MVS gives Sr2SiO4 (strontium orthosilicate) (space group I4/mmm) an electron effective mass m* of 0.54 m0. DFT-PBEsol gives GaAl2PAs2 (space group P3m1) an electron effective mass m* of 0.33 m0. DFT-HSE06 gives Pb3ZnS4 (space group P4/mmm) an electron effective mass m* of 0.17 m0. r2SCAN+D3(BJ) predicts that SrAlGaTe4 (space group I222) has an electron effective mass m* of 0.26 m0. DFT-r2SCAN gives Pb3HgTe4 (space group R3m) an electron effective mass m* of 0.13 m0. DFT-PBEsol gives RbLi2BiCl6 (space group R-3) an electron effective mass m* of 0.96 m0. DFT-HSE06 predicts that Sc2ZnHfO6 (space group R3) has an electron effective mass m* of 1.35 m0. MGGAC gives CsKPdH2 (space group I4mm) an electron effective mass m* of 0.42 m0. DFT-PBEsol gives HfTi2GeC4 (space group P3m1) an electron effective mass m* of 0.46 m0. HLE17 gives CsNaCdS2 (space group P3m1) an electron effective mass m* of 0.33 m0. DFT (LDA) gives ScSeF (space group C2/m) (remark: doubtful) an electron effective mass m* of 2.22 m0. vdW-DF-cx gives CsBrCl2 (space group R-3m) an electron effective mass m* of 1.03 m0. r2SCAN+SOC gives PbVAsO6 (space group P312) (remark: doubtful) an electron effective mass m* of 1.39 m0. DFT-r2SCAN predicts that LiCuIn2Se4 (space group I-42m) has an electron effective mass m* of 0.12 m0. DFT-r2SCAN predicts that YGe2TaO8 (space group I-4m2) has an electron effective mass m* of 1.78 m0. HSEsol gives PbSn2ZnS4 (space group Cm) (remark: doubtful) an electron effective mass m* of 0.36 m0. LDA (VWN) gives Ge2As2S5 (space group P-3m1) an electron effective mass m* of 0.27 m0. r2SCAN+D3(BJ) gives MgAu2Se4 (space group I41/a) an electron effective mass m* of 0.75 m0. DFT-HSE06 predicts that PbZnSeTe (space group P3m1) has an electron effective mass m* of 0.62 m0. DFT-r2SCAN gives BaCaScTaO6 (space group F-43m) an electron effective mass m* of 0.58 m0. DFT-HSE06 predicts that CuHg2GaSe4 (space group I-4) has an electron effective mass m* of 0.04 m0. DFT-PBEsol gives LiGaS2 (lithium gallium sulfide) (space group I-42d) an electron effective mass m* of 0.33 m0. DFT (LDA) gives Cs2PtS2 (space group Immm) (remark: doubtful) an electron effective mass m* of 0.91 m0. r2SCAN+rVV10 gives CaGa2P2O7 (space group R32) (remark: doubtful) an electron effective mass m* of 1.11 m0.